Calculated properties

Crystal  Symmetry  Method  Remark  Magnetization M [μB/atom]
Gd2MoO5  No. 83  r²SCAN  the magnetic order is undecided  0.00